Q: What does DFT-LDA give for the (110) surface of rock-salt YN [Fm-3m] (8.6 Å film)?
A: The E_vac − E_F is 3.02 eV.

Q: What does DFT (PBEsol) give for the (010) facet of WRuO4 [Cmmm, No. 65] (3.4 Å thick)?
A: The E_vac − E_F is 5.81 eV.

Task: estimate the DFT (PBEsol) result for the (100) facet of MgPb [C2/m, No. 12] (16.4 Å thick).
Answer: E_vac − E_F 3.76 eV

Task: estimate the vdW-DF-C09 result for the (100) facet of MgMnGe [P4/nmm, No. 129] (3.9 Å thick).
Answer: E_vac − E_F 3.88 eV

Task: estimate the DFT (PBEsol) result for the (111) facet of Rb2SbCl6 [Fm-3m, No. 225] (17.5 Å thick).
Answer: E_vac − E_F 5.26 eV

Q: What does DFT (r2SCAN) give for a sheet of WVSe4?
A: The E_vac − E_F is 5.55 eV.

Q: What does DFT (PBE) give for the (100) facet of CoCuSi2 [Pmn21, No. 31] (5.1 Å thick)?
A: The E_vac − E_F is 4.46 eV.

Task: estimate the DFT-LDA result for the (100) facet of LaPdGa3 [I-4m2, No. 119] (8.5 Å thick).
Answer: E_vac − E_F 3.93 eV